First-principles data

When Ga_Zn in cubic antiperovskite Fe3ZnC (sublattice concentration 1/8) is calculated with r²SCAN+rVV10, the D(E) averaged from about 0.4 eV below to about 0.4 eV above E_F is 0.791 states/eV per atom, the spin polarization around the Fermi energy is -57.22 %, the total magnetization of the cell is 55.38 μ_B and the maximum atom-resolved spin moment is 2.397 μ_B.
We ran DFT (PBEsol) on Zr_Hf (6-fold site) in Hf5Si4 (hafnium silicide) (P41212, No. 92) (sublattice concentration 1/20) and found that its substitutional energy is -0.11 eV.
We ran r²SCAN+SOC on the (001) surface of Sr2Au (Pnnm) (6.7 Å film) and found that its E_surf is 0.56 J m-2.
When the (10-10) surface of AlSiO3 (P-31m, No. 162) (slab thickness = 12.3 Å) is calculated with r2SCAN meta-GGA, the E_vac − E_CBM is 1.70 eV.
When a sheet of ZrTi3S4Se4 is calculated with SevenNet-l3i5 (machine-learned potential) (remark: doubtful: the cell and its end members may not have kept one structure), the mixing enthalpy ΔH_mix with respect to TiSSe and ZrSSe in the same 2D structure is 17.41 meV/atom.
We ran HSE06 hybrid DFT on N_O (site 2 of 2) in Ba3Fe2O5Te (P4/mmm, No. 123) (sublattice concentration 1/15) (remark: not the ground state) and found that its total magnetization of the cell is 29.66 μ_B and its maximum atom-resolved spin moment is 4.049 μ_B.
We ran DFT (PBEsol) on the (001) surface of Ti3Cr2N5 (titanium chromium nitride) (Immm, No. 71) (slab thickness = 7.3 Å) and found that its vacuum work function is 3.50 eV.
We ran DFT (PBEsol) on the La-Ni-Au compound LaNiAu2 (Cmcm, No. 63) (remark: without LO-TO splitting) and found that its highest optical phonon frequency at Γ is 186 cm^-1.
We ran r²SCAN+D3(BJ) on the (100) surface of Cs2IrFCl5 (I4mm, No. 107) (slab thickness = 10.7 Å) and found that its E_surf is 0.19 J m-2.
We ran r²SCAN+SOC on neutral Ga_i in In4Ga2N5As (P1, No. 1) (24 atoms per supercell) (remark: doubtful: a label or description may not fit the structure that was computed) and found that its D(E) averaged from about 0.4 eV below to about 0.4 eV above E_F is 0.146 states/eV per atom.
When ordered PtGe0.5Sn0.5 (Pmmn, No. 59) is calculated with r2SCAN meta-GGA, the D(E) averaged from about 0.2 eV below to about 0.2 eV above E_F is 0.340 states/eV per atom.
We ran BEEF-vdW on Fr2MoOCl5 (I4mm, No. 107) and found that its hole eff. mass (directional harmonic avg.) is 3.915 m₀ and its maximum atom-resolved spin moment is 0.833 μ_B.
When the Ta-Ni-Ga compound TaNiGa (P-6m2, No. 187) is calculated with r2SCAN meta-GGA, the D(E) averaged from about 0.2 eV below to about 0.2 eV above E_F is 0.725 states/eV per atom and the average band velocity magnitude at E_F is 2.959 10⁵ m/s.
We ran HSE06 hybrid DFT on CdHg3ZnSe5 (cadmium mercury zinc selenide) (Imm2, No. 44) and found that its calculated bandgap is 0.52 eV.
We ran DFT (PBEsol) on the Ag-Cu compound Ag5Cu3 (Pmm2, No. 25) and found that its D(E) averaged from about 0.4 eV below to about 0.4 eV above E_F is 0.277 states/eV per atom.
We ran MACE-MPA-0 (machine-learned potential) on BaMgO2 (barium magnesium oxide) (Pnma, No. 62) and found that its V/N is 16.3 Å^3/atom.